Calculated properties

InGaSe3 (Cc) by DFT-LDA => hole effective mass (harmonic mean over directions) 0.263 m₀
RbNbO3 (rubidium niobate) (R3m) by mBJ (remark: doubtful) => hole effective mass (harmonic mean over directions) 2.268 m₀